Computed values

N2O* dissociation to N2* and O* on the Rh(111) surface at a Cp precoverage of 1.9 nm⁻², A = 1.57 nm²; r²SCAN+rVV10//rev-vdW-DF2 (remark: the same calculation in rev-vdW-DF2 missed its lab check on clean surfaces' barriers; the slab's lower magnetic state isn't used; the clean surface's cell may differ in width); ΔETS relative to the clean surface (gas-phase reference for both): -0.30 eV
RhCl3* decomposition to RhCl2* + Cl* over Al/Rh-terminated RhAl(110) with 15.8 atoms/nm² of predeposited rhodium, A = 1.01 nm²; r²SCAN+rVV10//rev-vdW-DF2 (remark: the same calculation in rev-vdW-DF2 missed its lab check on clean surfaces' barriers; the surface itself rearranges; the clean surface's value is doubtful); ΔETS relative to the clean surface (gas-phase reference for both): -0.72 eV
the reaction Rh(CH2CHCH2)(CO)2* → Rh(CH2CHCH2)(CO)* + CO* on Si-terminated MnP-type RhSi(011) (axes b < a < c) precovered with 12.6 Si per nm², 1.58 nm² cell; r²SCAN+rVV10//rev-vdW-DF2 (remark: the same calculation in rev-vdW-DF2 missed its lab check on clean surfaces' barriers; the barrier may be too high, as the path starts above the reactants' lowest state; the search may have missed a lower arrangement of the layer; the clean surface's value is doubtful); ΔETS relative to the clean surface (gas-phase reference for both): 1.29 eV
SiH4(ads) → SiH3(ads) + H(ads) on iPr-dad-precovered (0.6 nm⁻²) Ni/Si-terminated NiSi(111), 1.54 nm² cell, iPr-dad: 1,4-diisopropyl-1,4-diazabutadiene; RPBE//rev-vdW-DF2 (remark: the clean surface's cell may differ in width; the clean surface's value is doubtful; it binds differently on the clean surface); ΔETS relative to the clean surface (gas-phase reference for both): 0.06 eV
iodine-assisted abstraction CH3OH* + I* → CH3O* + HI* on Mo(321) precovered with 5.4 I per nm², A = 1.11 nm²; optB88-vdW//rev-vdW-DF2 (remark: the same calculation in rev-vdW-DF2 missed its lab check on clean surfaces' barriers; it binds differently on the clean surface); ΔETS relative to the clean surface (gas-phase reference for both): 1.50 eV
bond-breaking step RuCl4* → RuCl3* + Cl* on chlorine-precovered ruthenium (0001), 5.9 Cl nm⁻², A = 1.02 nm²; r²SCAN+rVV10//rev-vdW-DF2 (remark: the same calculation in rev-vdW-DF2 missed its lab check on clean surfaces' barriers; the barrier may be too high, as the path starts above the reactants' lowest state; only an estimate, as no saddle converged; may be bound too weakly, as this method favours another spin); ΔETS relative to the clean surface (gas-phase reference for both): 3.89 eV
surface reaction RuH2(PF3)4(ad) → RuH2(PF3)3(ad) + PF3(ad) on Al-terminated RuAl(100) after deposition of 14.9 Al atoms/nm², A = 1.61 nm²; rev-vdW-DF2 (remark: this method missed its lab check on clean surfaces' barriers; the layer is metastable; the clean surface's value is doubtful); ΔETS relative to the clean surface (gas-phase reference for both): 0.76 eV
reaction ScCp2Cl* → Sc(cyclo[CCHCHCHCH])CpCl* + H* on Al/Sc-terminated Al3Sc(111) precovered with 6.9 CH3 per nm², A = 2.03 nm²; RPBE//rev-vdW-DF2 (remark: the barrier may be far too high, as the path may not begin at the reactant's lowest pose; the surface itself rearranges; the layer rearranges into a higher form than its reference, and a lower one may exist; it binds differently on the clean surface); ΔETS relative to the clean surface (gas-phase reference for both): 1.82 eV
reaction Ru(PF3)2* → Ru(PF3)* + PF3* on Ru/Si-terminated CsCl-type RuSi(110) precovered with 6.2 P per nm², A = 0.97 nm²; rev-vdW-DF2 (remark: this method missed its lab check on clean surfaces' barriers; the surface itself rearranges; the layer rearranges into a higher form than its reference, and a lower one may exist; the clean surface was searched harder than the layer; the clean surface's value is doubtful); ΔETS relative to the clean surface (gas-phase reference for both): -0.27 eV
the reaction Mo((CH3)3CN)2(N(CH3)2)2* → Mo((CH3)3CN)2(N(CH3)2)* + N(CH3)2* on Si-terminated tetragonal MoSi2(112) precovered with 1.8 (CH3)3CN per nm², 1.65 nm² cell; RPBE//rev-vdW-DF2 (remark: the barrier may be far too high, as the path may not begin at the reactant's lowest pose; the surface itself rearranges; the layer rearranges into a higher form than its reference, and a lower one may exist; the clean surface was searched harder than the layer); ΔETS relative to the clean surface (gas-phase reference for both): 3.49 eV
formation of HCOO* and H* from HCOOH* on the Ir(111) slab with EtCp preadsorbed at a surface density of 1.2 nm⁻², A = 1.61 nm²; optB88-vdW//rev-vdW-DF2 (remark: the same calculation in rev-vdW-DF2 missed its lab check on clean surfaces' barriers; the clean surface's cell may differ in width); ΔETS relative to the clean surface (gas-phase reference for both): -0.14 eV
Nb(CH3)* → Nb* + CH3* (NbSi2(10-12), Si-terminated, precovered with 9.8 Si nm⁻²), A = 1.53 nm²; optB88-vdW//rev-vdW-DF2 (remark: the same calculation in rev-vdW-DF2 missed its lab check on clean surfaces' barriers; the surface itself rearranges; the clean surface's value is doubtful); ΔETS relative to the clean surface (gas-phase reference for both): -0.60 eV
the reaction PtCl2(CO)2* → PtCl2(CO)* + CO* on Si-terminated PtSi(011) (axes b < a < c) precovered with 3.8 CH3 per nm², 1.58 nm² cell; rev-vdW-DF2 (remark: this method missed its lab check on clean surfaces' barriers; only an estimate, as no saddle converged; the clean surface's value is doubtful; further bonds break past the saddle); ΔETS relative to the clean surface (gas-phase reference for both): 0.09 eV
reaction Al(CH3)2Cl* → Al(CH3)2* + Cl* on Al-terminated Al3Ti(110) precovered with 3.6 CH3CH(CH3)O per nm², A = 1.4 nm²; r²SCAN+rVV10//rev-vdW-DF2 (remark: the same calculation in rev-vdW-DF2 missed its lab check on clean surfaces' barriers; the saddle has no imaginary mode on a rigid slab; the layer rearranges into a higher form than its reference, and a lower one may exist; it binds differently on the clean surface; the clean surface's value is doubtful); ΔETS relative to the clean surface (gas-phase reference for both): 0.66 eV
the reaction Si3H8* → SiH3SiH2* + SiH3* on Si-terminated C54-TiSi2(111) precovered with 15.4 F per nm², 1.36 nm² cell; optB88-vdW//rev-vdW-DF2 (remark: the same calculation in rev-vdW-DF2 missed its lab check on clean surfaces' barriers; the layer has a lower arrangement that the search missed; the surface itself rearranges; counts from the reactant's rearranged layer; the top may be too high, as its layer is in a higher form than the reactant's; may include a further rebuilding of the surface; only an estimate, as no saddle converged; it binds differently on the clean surface); ΔETS relative to the clean surface (gas-phase reference for both): 2.90 eV
dissociation of adsorbed SiH3Cl into adsorbed SiH2Cl and H on the Ni-covered, Si-terminated NiSi2(111) surface (15.6 Ni nm⁻²), A = 1.15 nm²; rev-vdW-DF2 (remark: this method missed its lab check on clean surfaces' barriers; it binds differently on the clean surface); ΔETS relative to the clean surface (gas-phase reference for both): -1.89 eV
reaction NiCp(NO)* → Ni(NO)* + (Cp)* on Ni-terminated δ-Ni2Si(100) (axes b < a < c) precovered with 5.7 CH3 per nm², A = 1.05 nm²; optB88-vdW//rev-vdW-DF2 (remark: the same calculation in rev-vdW-DF2 missed its lab check on clean surfaces' barriers; the layer rearranges into a higher form than its reference, and a lower one may exist; the clean surface was searched harder than the layer; it binds differently on the clean surface); ΔETS relative to the clean surface (gas-phase reference for both): 1.65 eV
decomposition of TaF* to Ta* and F* on the (110) surface of Al3Ta, Al-terminated and precovered with 8.6 F per nm², A = 1.4 nm²; RPBE//rev-vdW-DF2 (remark: the barrier may be too high, as the path starts above the reactants' lowest state; the saddle has no imaginary mode on a rigid slab; the surface itself rearranges; the layer rearranges into a higher form than its reference, and a lower one may exist); ΔETS relative to the clean surface (gas-phase reference for both): 2.59 eV
reaction SiH2Cl2* → SiHCl2* + H* on Si-terminated TaSi2(10-12) precovered with 7.9 CH3O per nm², A = 1.53 nm²; rev-vdW-DF2 (remark: this method missed its lab check on clean surfaces' barriers; the layer has a lower arrangement that the search missed; the surface itself rearranges; counts from the reactant's rearranged layer; the top may be too high, as its layer is in a higher form than the reactant's; the search may have missed a lower arrangement of the layer; may include a further rebuilding of the surface; the barrier may be too low, as DFT didn't follow the whole path; it binds differently on the clean surface); ΔETS relative to the clean surface (gas-phase reference for both): 1.25 eV
the reaction SiH3N(CH3)2* → SiH2N(CH3)2* + H* on Si-terminated Mo3Si(110) precovered with 14.8 F per nm², 1.35 nm² cell; rev-vdW-DF2 (remark: this method missed its lab check on clean surfaces' barriers; the surface itself rearranges; counts from the reactant's rearranged layer; the top may be too high, as its layer is in a higher form than the reactant's; may include a further rebuilding of the surface; the saddle is mainly another motion than the bond's breaking; it binds differently on the clean surface); ΔETS relative to the clean surface (gas-phase reference for both): 2.35 eV
step Si2Cl6* → SiCl2SiCl3* + Cl* on Cp-precovered CoSi(100) (Co/Si termination, 1.9 Cp nm⁻²), A = 1.56 nm²; RPBE//rev-vdW-DF2 (remark: the clean surface's value is doubtful; the clean surface's cell may differ in width); ΔETS relative to the clean surface (gas-phase reference for both): -0.05 eV
reaction SiH4* + F* → SiH3* + HF* on Si-terminated IrSi(011) (axes b < a < c) precovered with 5.1 F per nm², A = 1.57 nm²; r²SCAN+rVV10//rev-vdW-DF2 (remark: the same calculation in rev-vdW-DF2 missed its lab check on clean surfaces' barriers; the barrier may be too high, as the path starts above the reactants' lowest state; DFT didn't follow the whole path; the clean surface's value is doubtful); ΔETS relative to the clean surface (gas-phase reference for both): 0.41 eV
formation of Ni(CH2CHCH2)(CH2CHCH)* and H* from Ni(CH2CHCH2)2* on the Al/Ni-terminated NiAl(110) slab with CH2CHCH2 preadsorbed at a surface density of 2.1 nm⁻², A = 0.94 nm²; rev-vdW-DF2 (remark: this method missed its lab check on clean surfaces' barriers; it binds differently on the clean surface); ΔETS relative to the clean surface (gas-phase reference for both): 0.27 eV